DFT results

[MS2] CO3Zr4 (space group Pm-3m, cubic) (remark: doubtful: the cell and its end members may not have kept one structure): energy relative to the composition-weighted average of ZrC and ZrO in their Fm-3m forms = -88.25 meV atom⁻¹